First-principles data

Within PBE+D3, HgCd3Se3S [Pm, No. 6] (remark: doubtful: it includes the strain energy of another functional's geometry) is found to have a Cd3HgSe4–Cd3HgS4 mixing energy (Pm endmembers as reference) of -0.399 meV atom⁻¹.